{"compound": "Pd2Pt3In2", "space_group": "C2/m", "method": "DFT-r2SCAN", "color coordinate L*": 80, "color coordinate a*": 1, "yellowness (b*)": 4, "CIELAB chroma C*": 4}